Simulation summary

Crystal & Symmetry & Case & Theory & Result \\
\hline
In2GaAl3N6 & P31m & - & SevenNet-l3i5 (machine-learned potential) & elastic constant C$_{44}$ 70.19 GPa; isotropic Poisson ratio (VRH) 0.288; empirical-model Hv 12.04 GPa; polycrystalline P-wave velocity 7.216 km/s; isotropic aggregate V$_{S}$ 3.939 km/s; Θ$_{D}$ (elastic) 563.5 K \\
CuYSn & P6$_{3}$mc & - & DFT-LDA & DOS within ~0.2 eV of E$_{F}$ 0.154 states/eV per atom \\
La$_{3}$SbBiAs & C2/c & pressure: 1 GPa & DFT-LDA & DOS within ~0.4 eV of E$_{F}$ 0.209 states/eV per atom \\
BeHgZn2Te4 & P-4m2 & - & SevenNet-l3i5 (machine-learned potential) & V/N 29.6 Å³/atom \\
Ga$_{2}$In$_{2}$BN$_{5}$ & Imm2 & - & GGA-PBEsol & reciprocal of the direction-averaged inverse hole effective mass 0.259 mₑ \\
MgScPtRh & F$\bar{4}$3m & - & r²SCAN & bulk modulus 144 GPa \\
FeNi$_{4}$ & I4/m & - & MEAM (force field) & softest optical mode frequency at q = 0 (negative if unstable) 198.2 cm^-1 \\
CaMgSbCl & R$\bar{3}$m & - & PET-OMAD-S+D3(BJ) (machine-learned potential) & elastic constant C$_{44}$ 32.65 GPa; isotropic Poisson ratio (VRH) 0.273 \\